DFT results

1. orthorhombic BiK8Na4P2Sb in Imm2, #44: hybrid DFT (HSE06) (remark: doubtful: it includes the strain energy of another functional's geometry) mixing energy relative to K4Na2PSb and K4Na2PBi in the P-6m2 structure 0.215 meV atom⁻¹